Within r2SCAN+rVV10, Li$_2$(N$_2$H$_4$)(BH$_4$)$_2$ [P2$_1$2$_1$2$_1$, orthorhombic] is found to have a number of electrons in occupied 2p states per B atom of 2.9, an occupied B 2p band centre relative to the VBM of -1.50 eV, a number of electrons in occupied 2p states per N atom of 3.9, an occupied N 2p band centre relative to the VBM of -3.80 eV, a number of electrons in occupied 1s states per H atom of 0.8 and an occupied H 1s band centre relative to the VBM of -3.20 eV. Na2TlBr5 [Cmcm] was studied in r2SCAN+rVV10, where its number of electrons in occupied 6s states per Tl atom equals 1.2, its occupied Tl 6s band centre relative to the VBM equals -5.73 eV, its number of electrons in occupied 6p states per Tl atom equals 1.4, its number of electrons in occupied 4p states per Br atom equals 5.5 and its occupied Br 4p band centre relative to the VBM equals -1.42 eV. Within r2SCAN, Sc$_2$Ni$_4$Pd$_2$B [P4/mmm, tetragonal] is found to have a number of electrons in occupied 3d states per Sc atom of 1.8, a normalized first moment of the occupied Sc 3d projected density of states about E$_F$ of -3.08 eV, a number of electrons in occupied 3d states per Ni atom of 8.9, a normalized first moment of the occupied Ni 3d projected density of states about E$_F$ of -2.37 eV, a number of electrons in occupied 4d states per Pd atom of 9.3 and a normalized first moment of the occupied Pd 4d projected density of states about E$_F$ of -3.78 eV. BaCo$_6$Ga$_{12}$ [R$\bar{3}$m, rhombohedral] was studied in r2SCAN, where its number of electrons in occupied 4p states per Ga atom equals 2.2 and its normalized first moment of the occupied Ga 4p projected density of states about E$_F$ equals -3.70 eV. Within r2SCAN, Ti3Fe4Ge4 [Immm] is found to have a number of electrons in occupied 4p states per Ge atom of 3.3 and a normalized first moment of the occupied Ge 4p projected density of states about E$_F$ of -3.67 eV. Cd$_2$P$_2$Se$_6$ [C2/m, monoclinic] was studied in r2SCAN+rVV10, where its number of electrons in occupied 4d states per Cd atom equals 10, its occupied Cd 4d band centre relative to the VBM equals -8.20 eV, its number of electrons in occupied 3p states per P atom equals 3.0, its number of electrons in occupied 4p states per Se atom equals 4.6 and its occupied Se 4p band centre relative to the VBM equals -2.53 eV. Within r2SCAN, Zr$_3$CoRh$_2$ [Cmmm, orthorhombic] is found to have a number of electrons in occupied 4d states per Zr atom of 3.0, a normalized first moment of the occupied Zr 4d projected density of states about E$_F$ of -2.74 eV, a number of electrons in occupied 3d states per Co atom of 7.7, a normalized first moment of the occupied Co 3d projected density of states about E$_F$ of -2.52 eV, a number of electrons in occupied 4d states per Rh atom of 8.3 and a normalized first moment of the occupied Rh 4d projected density of states about E$_F$ of -3.27 eV. Within r2SCAN, NbAuGa [P2$_1$/m, monoclinic] is found to have a number of electrons in occupied 4p states per Ga atom of 2.3 and a normalized first moment of the occupied Ga 4p projected density of states about E$_F$ of -3.41 eV. Within r2SCAN+rVV10, C$_{22}$H$_{26}$F$_6$N$_6$O$_8$PtS$_2$ [P$\bar{1}$, triclinic] is found to have a number of electrons in occupied 2p states per F atom of 5.1 and an occupied F 2p band centre relative to the VBM of -6.61 eV. Cr$_5$Rh$_6$Sb [C2/m, monoclinic] was studied in r2SCAN, where its number of electrons in occupied 3d states per Cr atom equals 4.9, its normalized first moment of the occupied Cr 3d projected density of states about E$_F$ equals -1.98 eV, its number of electrons in occupied 4d states per Rh atom equals 8.3, its normalized first moment of the occupied Rh 4d projected density of states about E$_F$ equals -2.80 eV, its number of electrons in occupied 5s states per Sb atom equals 1.5 and its normalized first moment of the occupied Sb 5s projected density of states about E$_F$ equals -10.68 eV. Within r2SCAN, BaPt$_3$GeP [Cmcm, orthorhombic] is found to have a number of electrons in occupied 4p states per Ge atom of 3.1, a normalized first moment of the occupied Ge 4p projected density of states about E$_F$ of -3.58 eV, a number of electrons in occupied 3p states per P atom of 3.6 and a normalized first moment of the occupied P 3p projected density of states about E$_F$ of -5.62 eV. Hf$_6$ZrIn [Amm2, orthorhombic] was studied in r2SCAN, where its number of electrons in occupied 5p states per In atom equals 2.6 and its normalized first moment of the occupied In 5p projected density of states about E$_F$ equals -2.44 eV.